First-principles data

HISS gives neutral Au_Ga in GaCu2Au6 (C2/m) (36-atom cell) a density of states within about 0.4 eV of the Fermi energy of 0.220 states/eV per atom.

GGA-PBEsol predicts that IrMgP (Pnma) has a lowest optical phonon frequency at Γ (imaginary shown as negative) of 56.37 cm⁻¹.

HISS gives Y4N2S2Se (010) (C2/m) (3.8 Å film) (remark: doubtful: it includes the strain energy of another functional's geometry) an E_surf of 0.91 J/m².

SOGGA gives Y4N3 (I4/mmm) (remark: doubtful: it includes the strain energy of another functional's geometry) a heat of formation of -1.55 eV/atom.

GGA-PBEsol predicts that In3Pd2Ca2 (C2/m) has a compression modulus of 67 GPa.

GGA-PBEsol gives a neutral Zn-on-As antisite (4-fold site) in Ba2Pd4ZnAs3 (P-4m2) (30-atom cell) a density of states within about 0.4 eV of the Fermi energy of 0.522 states/eV per atom.

GGA-PBEsol gives Y3GaS6 (Cmc21) (remark: doubtful) an orientationally averaged effective hole mass (harmonic average) of 0.547 m₀.

TM gives a neutral Li interstitial in Rb3KNa2Bi2 (P3m1) (32-atom cell) a calculated occupied-unoccupied gap of 0.000 eV.

HISS predicts that the (110) surface of TiRuRhIn (F-43m) (4.4 Å film) has a density of states within about 0.2 eV of the Fermi energy of 0.309 states/eV per atom.

GGA-PBEsol predicts that Cu_Zn (site 5 of 5) in Zn7MgSSe7 (Cm) (14.3% Cu) (remark: doubtful) has a total magnetic moment per cell of 0.350 μ_B and a max. atomic spin moment ms of 0.102 μ_B.

GGA-PBEsol predicts that neutral V_S in ZrAsS (C2/m) (30-atom cell) has a density of states within about 0.4 eV of the Fermi energy of 0.249 states/eV per atom.

mBEEF predicts that ZrLaAs (P4/nmm) (remark: doubtful: it includes the strain energy of another functional's geometry) has a heat of formation of -1.06 eV/atom.